First-principles data

At the PET-MAD-S 1.6 (machine-learned potential) level, Hg2Mg3SSe4 (R3m, No. 160) shows a cell volume per atom of 27.0 A^3/atom.
At the CHGNet 0.3.0 (machine-learned potential) level, perovskite ScVO3 (-0.5% uniaxial strain along [010]) shows a cell volume per atom of 10.8 A^3/atom.
According to DFT (PBEsol), Sn2TiO4 (P42/mbc, No. 135) (+1.5% uniaxial strain along [110]) has a cell volume per atom of 15.3 A^3/atom.
At the DFT (PBEsol) level, stannite Cu2CdSiTe4 (I-42m, No. 121) (+2.4% biaxial strain in the (110) plane) shows a cell volume per atom of 28.2 A^3/atom.